When RbIBr2 in C2/m is calculated with PBEsol (remark: doubtful), the hole mass (harmonic mean over directions) is 1.223 m_e. We ran MS1 on the (010) monoclinic V5TaC6 surface in C2/m (13.3 Å thick film) and found that its work function is 4.23 eV. When a Mg(Ca) center (site 1 of 2) in rhombohedral AgCa2NaBr6 in R3 (sublattice concentration 1/6) is calculated with SCAN, the calculated widest gap near the Fermi level is 3.691 eV and the calculated gap between filled and empty levels is 3.691 eV. When orthorhombic SnAu2SrSe4 in I222 is calculated with MVS, the hole mass (harmonic mean over directions) is 0.373 m_e. We ran SevenNet-l3i5 (machine-learned potential) on the (110) CsCl-type CoZr surface (11.1 Å thick film) (remark: not the ground state) and found that its surface energy is 1.26 J/m². We ran PBEsol on the (110) monoclinic Sn2Mg surface in C2/m (9.2 Å thick film) and found that its density of states within about 0.2 eV of the Fermi level is 0.508 states/eV per atom. We ran PBEsol+DMFT on the (110) cubic AlFe2Mo surface in Fm-3m (8.2 Å thick film) (remark: not the ground state) and found that its calculated band gap is 0.00 eV. When Hg substituting for Ga in In3GaSe4 in Pmm2 (1 in 4) is calculated with HSE06+D3(BJ) (remark: doubtful), the net spin moment of the cell is 0.500 μB and the largest spin moment on one atom is 0.048 μB. We ran PET-MAD-S 1.6 (machine-learned potential) on hexagonal Cu6Y2Ca in P6/mmm (remark: without LO-TO splitting) and found that its highest zone-center phonon is 222 cm⁻¹. When triclinic MoCa2N3 in P-1 is calculated with vdW-DF-C09, the electron effective mass is 0.91 electron masses. When Nb substituting for Pt (next to 3 Se and 3 Te) in Pt5Se6Te4 in P-3m1 (1 in 20) is calculated with rVV10, the density of states within about 0.4 eV of the Fermi level is 0.408 states/eV per atom. When a neutral V(Cu) center (site 1 of 4) in monoclinic Cu8Y3Mg in Cm (36-atom supercell) is calculated with r2SCAN, the density of states within about 0.4 eV of the Fermi level is 0.581 states/eV per atom.